r²SCAN+rVV10 gives cubic AuZn(100) grown on orthorhombic CuSbS$_{2}$(001) a shortest interfacial contact distance of 2.35 Å and an interfacial dipole shift of 0.0959 eV.
HSE06 hybrid DFT gives indium aluminum nitride (InAl$_{2}$N$_{3}$) [Cmc2$_{1}$, #36] a computed VBM–CBM gap of 3.51 eV.
r²SCAN+rVV10 gives hexagonal Mg(0001) grown on tetragonal FePd(101) an interfacial work of separation of 2.57 J/m2, a shortest interfacial contact distance of 2.53 Å and a contact potential difference Φ(film) − Φ(substrate) of -0.884 eV.
r²SCAN+rVV10 gives cubic K$_{2}$Se(110) grown on orthorhombic FeP$_{2}$(010) an interfacial work of separation of 0.564 J/m2, a shortest interfacial contact distance of 2.30 Å and an interfacial dipole shift of -2.88 eV.
r²SCAN+rVV10 gives P-3m1 Ni2In3(10-10) on P63mc AlN(10-10) (remark: this method failed a lab check: work of separation) an interfacial work of separation of 1.77 J/m2.
r²SCAN+rVV10 with HSE06 band edges predicts that Fm-3m HfN(100) on I4/mmm Ba2ZrO4(001) (remark: this method failed a lab check: a barrier's change between two metals on one substrate) has a Schottky barrier to the conduction band of 0.175 eV and a Schottky barrier to the valence band of 4.43 eV.
r²SCAN+rVV10 predicts that P63/mmc MoS2(0001) on P63/mmc AgAlO2(10-10) has an interfacial work of separation of 0.422 J/m2, a shortest interfacial contact distance of 2.99 Å and an interfacial dipole shift of 0.0501 eV.
r²SCAN+rVV10 with HSE06 band edges predicts that bcc Cr(100) on a tetragonal GeO$_{2}$(100) substrate (remark: this method failed a lab check: a barrier's change between two metals on one substrate) has a Schottky barrier to the conduction band of -0.309 eV and a Schottky barrier to the valence band of 4.06 eV.